Calculated properties

Formula  Symmetry  System  Method  Remark  Result
MgCd3  -  (0001) film, about 10 Å thick, with Li for the outermost Mg  GGA-PBEsol  doubtful  average DOS within approximately ±0.2 eV of the Fermi level 0.341 states/eV per atom
TaP (tantalum monophosphide)  P-6m2  (11-20) facet, 13.1 Å film  RPBE  -  average DOS within approximately ±0.2 eV of the Fermi level 0.406 states/eV per atom
Al4 Cu1 Ru1(100) surface  I422  5.9 Å film  r2SCAN+SOC  -  average DOS within approximately ±0.2 eV of the Fermi level 0.598 states/eV per atom
FeTeS  P21/c  (010) surface, 8.9 Å film  BLYP  doubtful  average DOS within approximately ±0.2 eV of the Fermi level 0.647 states/eV per atom
C1 Si1 W2  P-6m2  -  GGA-PBEsol  -  average DOS within approximately ±0.2 eV of the Fermi level 0.324 states/eV per atom; average Fermi velocity 4.887 10⁵ m/s; Hill shear modulus 178.2 GPa; VRH Young's modulus 446.4 GPa; second-order elastic constant C11 463.2 GPa; second-order elastic constant C12 189.3 GPa
Cu2 In1 Sb1(11-20) surface  P-6m2  12.6 Å film  AM05  -  average DOS within approximately ±0.2 eV of the Fermi level 0.362 states/eV per atom
Ga2 Ge1 Te1  R3m  -  GGA-PBE  -  average DOS within approximately ±0.2 eV of the Fermi level 0.045 states/eV per atom
TaNbC2  R-3m  -  RPBE  -  average DOS within approximately ±0.2 eV of the Fermi level 0.341 states/eV per atom; average Fermi velocity 7.349 10⁵ m/s
rock-salt ScS  Fm-3m  -  GGA-PBEsol  -  average DOS within approximately ±0.2 eV of the Fermi level 0.504 states/eV per atom; average Fermi velocity 7.543 10⁵ m/s
Mo1 N2 Ti1  P-3m1  -  GGA-PBEsol  -  average DOS within approximately ±0.2 eV of the Fermi level 0.269 states/eV per atom; average Fermi velocity 3.681 10⁵ m/s
SrCd  Pm-3m  (110) surface, 8.4 Å film  GGA-PBEsol  -  average DOS within approximately ±0.2 eV of the Fermi level 1.021 states/eV per atom
AuCu3-type ScIn3  Pm-3m  -  PW91  -  average DOS within approximately ±0.2 eV of the Fermi level 0.512 states/eV per atom
β-elemental tin(001) surface  -  11.1 Å film  r²SCAN  doubtful  average DOS within approximately ±0.2 eV of the Fermi level 0.426 states/eV per atom
C4 Pb1 Si4 Sn1  R3m  -  rev-vdW-DF2  doubtful  average DOS within approximately ±0.2 eV of the Fermi level 0.140 states/eV per atom
Cu5 Ni2  C2/m  -  GGA-PBE  -  average DOS within approximately ±0.2 eV of the Fermi level 0.589 states/eV per atom
Fe3 Mn1  Cmmm  -  GGA-PBEsol  -  average DOS within approximately ±0.2 eV of the Fermi level 1.041 states/eV per atom; average Fermi velocity 3.049 10⁵ m/s; spin polarization near E_F 42.11 %; largest on-site spin moment 2.214 μB
PdAuIn4Sb4  C222  -  GGA-PBEsol  doubtful  average DOS within approximately ±0.2 eV of the Fermi level 0.455 states/eV per atom
WAs2 (tungsten diarsenide)  C2/m  -  GGA-PBEsol  -  average DOS within approximately ±0.2 eV of the Fermi level 0.413 states/eV per atom
Co1 Ge1 Ni1 Si1  P2_1  -  LDA  -  average DOS within approximately ±0.2 eV of the Fermi level 0.480 states/eV per atom
ZrTiSi2  Pmn21  (100) surface, 5.6 Å film  RPBE  -  average DOS within approximately ±0.2 eV of the Fermi level 0.530 states/eV per atom
Ge1 Mn1 Pd1  -  (10-10)-oriented film, about 10 Å thick  RPBE  -  average DOS within approximately ±0.2 eV of the Fermi level 0.416 states/eV per atom; spin polarization near E_F -34.69 %; largest on-site spin moment 3.564 μB
ZrSeTe  P3m1  -  GGA-PBEsol  -  average DOS within approximately ±0.2 eV of the Fermi level 0.266 states/eV per atom; average Fermi velocity 4.293 10⁵ m/s
Pt1 Te1  R-3m  -  GGA-PBEsol  -  average DOS within approximately ±0.2 eV of the Fermi level 0.467 states/eV per atom; average Fermi velocity 8.024 10⁵ m/s
B1 La1 N1 Ni1(100) surface  P4/nmm  3.8 Å film  r²SCAN  -  average DOS within approximately ±0.2 eV of the Fermi level 0.552 states/eV per atom
LiZnN (lithium zinc nitride)  -  (110)-oriented film, about 10 Å thick, with Cu for the outermost Li  GGA-PBE  -  average DOS within approximately ±0.2 eV of the Fermi level 0.057 states/eV per atom
TaC (tantalum(IV) carbide)  -  (11-20)-oriented film, about 11 Å thick, with P for the outermost C  r2SCAN+SOC  -  average DOS within approximately ±0.2 eV of the Fermi level 0.664 states/eV per atom
TiNbGe4  F222  (110) surface, 4.3 Å film  GGA-PBEsol  -  average DOS within approximately ±0.2 eV of the Fermi level 0.582 states/eV per atom
Ge1 Sb1 Ti1(100) surface  P4/nmm  7.4 Å film  GGA-PBEsol  -  average DOS within approximately ±0.2 eV of the Fermi level 0.753 states/eV per atom
Cd1 Hf4 Pt1  C2/m  -  GGA-PBEsol  -  average DOS within approximately ±0.2 eV of the Fermi level 0.599 states/eV per atom
Co1 Fe1(110) surface  Pm-3m  9.9 Å film  r²SCAN  -  average DOS within approximately ±0.2 eV of the Fermi level 0.396 states/eV per atom; spin polarization near E_F -38.86 %; largest on-site spin moment 3.091 μB
Ir1 Ru1 Si4  R-3m  -  GGA-PBEsol  -  average DOS within approximately ±0.2 eV of the Fermi level 0.402 states/eV per atom
Ta2Si  I4/mcm  (101) surface, 9.8 Å film  PW91  -  average DOS within approximately ±0.2 eV of the Fermi level 0.853 states/eV per atom